Computed values

compound & space group & theory & remark & result \\
\hline
LuMnSi & No. 62 & r2SCAN+rVV10 & - & spin polarisation of the current 0.00 %; root-mean-square Fermi velocity 2.13 10⁵ m/s; lowest plasma frequency of any direction 1.90 eV; resistivity times mean free path 25.1 10⁻¹⁶ Ω m²; resistivity times mean free path, along the best axis 18.5 10⁻¹⁶ Ω m²; resistivity times mean free path, along the worst axis 30.5 10⁻¹⁶ Ω m² \\
Sr4V4O11 & Pm & DFT (r2SCAN) & - & volume 12.3 Å³ per atom \\
BiMoO4 & Pnna & hybrid DFT (HSE06) & - & calculated band gap 0.25 eV \\
CuSnF₆ & No. 2 & Boltzmann equation in the hybrid HSE06 & without scattering by spins & ratio of the best direction's lattice thermal conductivity to the worst's at 300 K by the Boltzmann equation in HSE06 2.07; lattice thermal conductivity in its worst direction at 300 K by the Boltzmann equation in HSE06 1.88 W/(m K); mean lattice thermal conductivity in HSE06 at 300 K 2.96 W/(m K) \\